Task: estimate the r2SCAN+rVV10 result for Nb3N2 (space group P6_322).
Answer: work of adhesion to GaN(10−10) by r2SCAN+rVV10 3.30 J/m², energy of the interface with GaN(10−10) by r2SCAN+rVV10 1.72 J/m² and wetting ratio with GaN(10−10) by r2SCAN+rVV10 0.56

Task: estimate the r2SCAN+rVV10 result for Ca4Sn3Ge (space group Pmm2) (partner: GaN(10-10), face: (0 0 1)).
Answer: work of adhesion to GaN(10−10) by r2SCAN+rVV10 1.28 J/m² and wetting ratio with GaN(10−10) by r2SCAN+rVV10 1.16

Task: estimate the r2SCAN+rVV10 result for V3N2 (space group R-3c) (partner: GaN(10-10), face: (1 0 1)).
Answer: work of adhesion to GaN(10−10) by r2SCAN+rVV10 2.30 J/m², wetting ratio with GaN(10−10) by r2SCAN+rVV10 0.39 and energy of the interface with GaN(10−10) by r2SCAN+rVV10 2.71 J/m²

Task: estimate the r2SCAN+rVV10 result for Ca4Pd3Pt (space group P4/mmm) (partner: GaN(10-10), face: (0 0 1)).
Answer: work of adhesion to GaN(10−10) by r2SCAN+rVV10 2.16 J/m² and wetting ratio with GaN(10−10) by r2SCAN+rVV10 0.74

Q: What does r2SCAN+rVV10 give for Y3N2 (space group R-3m)?
A: The work of adhesion to GaN(10−10) by r2SCAN+rVV10 is 3.02 J/m², the energy of the interface with GaN(10−10) by r2SCAN+rVV10 is 0.24 J/m² and the wetting ratio with GaN(10−10) by r2SCAN+rVV10 is 1.29.